Computed values

compound  space group  case  theory  remark  result
rhombohedral TaHSe₂  R3m, rhombohedral  -  r²SCAN+rVV10  -  calculated smallest valence-to-conduction band separation at the same k-point 2.28 eV; calculated band-gap energy (incl. SOC) 1.75 eV
monoclinic RuInO₄  P2₁/c, monoclinic  vacancy-mediated In self-diffusion, ion charge: 3, path: the easiest that leads in all three directions  r²SCAN on a learned potential's paths  -  activation energy for migration in all three dimensions 4.01 eV
YWN3  C2/c  W vacancy, in the growth that favours it most  r²SCAN with HSE06 band edges  further charges may be stable  defect formation energy of the -2 charge state for EF at the valence band edge 11.12 eV; defect formation energy of the -3 charge state for EF at the valence band edge 14.46 eV; defect formation energy of the -4 charge state for EF at the valence band edge 18.31 eV; defect formation energy of the -5 charge state for EF at the valence band edge 21.91 eV; defect formation energy of the -6 charge state for EF at the valence band edge 24.73 eV
Ta3Cr3C  Fd-3m  (110) surface, ending in half a plane of Cr over Ta2Cr3C  r2SCAN  -  workfunction 4.08 eV
(110)-oriented orthorhombic CdHg₂TeSe₂ surface  Cmc2₁, orthorhombic  HgTeSe termination above Cd  r²SCAN+rVV10  -  shift of the outer Se atoms toward the vacuum, relative to the slab midplane 0.15 Å; shift of the outer Hg atoms toward the vacuum, relative to the slab midplane -0.59 Å; shift of the outer Te atoms toward the vacuum, relative to the slab midplane 0.29 Å
stannite CdCu₂SiTe₄  I4̄2m, tetragonal  neutral V_Te center, Te-rich  r²SCAN+rVV10  -  formation energy E_f 2.42 eV
LuAg₃Au  I4/m, tetragonal  chemically disordered alloy  r2SCAN  -  energy of mixing -32.6 meV atom⁻¹; regular solution parameter Ω -0.217 eV per shared site; crystallographic density Dx 12.42 g/cm^3; volume in excess of the Vegard's law prediction 0.0 %
(101)-oriented monoclinic ZrSeS₂ surface  P2₁/m, monoclinic  S termination above Se, from the bulk band edges  r²SCAN+rVV10  -  conduction band minimum below the vacuum level 4.60 eV
(112)-oriented tetragonal Rh₂SrB₂N surface  I4/mmm, tetragonal  B termination above SrRh₂N  r2SCAN  -  tensile surface stress τ averaged over in-plane directions 1.4 N/m
monoclinic zinc azide  P2₁/c, monoclinic  C_N center, Wyck. 4e, frac. coords [0.41, 0.57, 0.82]  r²SCAN+rVV10 with HSE06 band edges  -  ε(−/0) − Ev 1.51 eV; Ec − ε(−/0) 3.39 eV
trigonal PdBaTeO₆  P312, trigonal  K_Ba center, chemical potential limit: equilibrium with host decomposition phases  r²SCAN with HSE06 band edges  further charges may be stable  formation energy with the Fermi level at midgap 0.78 eV
YCuSe2  C2/m  Ni on Cu's site  r²SCAN with HSE06 band edges  -  N_unpaired (q = +1) 2; N_unpaired (q = 0) 1; N_unpaired (q = -1) 0.00
MoTe2O7  P21/c  (001) surface, ending in O over MoO2, from the bulk band edges  HSE06  -  conduction band minimum below the vacuum level 4.51 eV
natrotantite (Ta₄Na₂O₁₁)  -  Oᵢ center  r²SCAN with HSE06 band edges  further charges may be stable  ε(2−/0) − Ev 2.32 eV; Ec − ε(2−/0) 2.69 eV
(111)-oriented cubic SnV₃ surface  Pm3̄n, cubic  3 V termination above Sn and, on the other side, Sn termination above 3 V  r2SCAN  -  surface energy γ̄ (mean of top and bottom surfaces) 2.17 J/m²; half the trace of the mean surface stress tensor (tensile positive) 1.2 N/m
rhombohedral Al₄CdAs₄Se  R3m, rhombohedral  O_As center, Wyckoff position 3a at (0, 0, 0.05), chemical potentials most favourable to the defect  r²SCAN with HSE06 band edges  -  defect formation energy of the +1 charge state for EF at the valence band edge 1.76 eV; defect formation energy of the 0 charge state for EF at the valence band edge 3.14 eV; defect formation energy of the -1 charge state for EF at the valence band edge 4.10 eV